Q: What does r2SCAN+rVV10 give for initially bare W(100), after adsorbing 15.0 F per nm² (0.80 nm² cell) (remark: from a provisional projection; r2SCAN+rVV10's magnetism here may be an artefact)?
A: The mean ICOHP for F-W pairs where the added F binds to 2 W is -3.10 eV and the average F–W ICOBI of added F atoms coordinated to 2 W is 0.33.